## monoclinic hafnia [P2_1/c], vacancy on the O sublattice complexed with Ti on the Hf site, charge +1, spin 1/2, on the O site with 3 Hf at a mean 2.08 Å, about C1 symmetry, nucleus: Hf with 6 O at 2.00 to 2.21 Å, 3.56 Å from the atom with the most spin
PBEsol on HSE06 geometries results
remark: hardly checked against measurements for such a metal; the isotropic part lacks core polarization
¹⁷⁷Hf Fermi contact hyperfine interaction: -0.30 MHz
¹⁷⁷Hf anisotropic hyperfine parameter b (A∥ = a + 2b): 1.96 MHz